First-principles data

clinopyroxene InNaGe₂O₆ | DFT-r2SCAN | modulus of rigidity 43 GPa | Young's modulus E 110 GPa
LiB3 (space group P6/mmm) | DFT-r2SCAN | modulus of rigidity 96 GPa | Young's modulus E 225 GPa
double perovskite HoBa₂SbO₆ | DFT-r2SCAN | modulus of rigidity 90 GPa | Young's modulus E 225 GPa
cubic Cd₂YCa (space group Fm-3m, cubic) | DFT-r2SCAN | modulus of rigidity 26.2 GPa | Young's modulus E 66.7 GPa
monoclinic TiK₂O₂F₂ (space group P2₁/m, monoclinic) | r2SCAN+rVV10 | modulus of rigidity 32.6 GPa | Young's modulus E 84.5 GPa
BaNdInO4 (space group Cmcm) | DFT-r2SCAN | modulus of rigidity 55.7 GPa | Young's modulus E 145 GPa
B32 InNa | DFT-r2SCAN | modulus of rigidity 17 GPa | Young's modulus E 43 GPa
Th4Si3Te2 (space group P-3m1) | DFT-r2SCAN | modulus of rigidity 40 GPa | Young's modulus E 104 GPa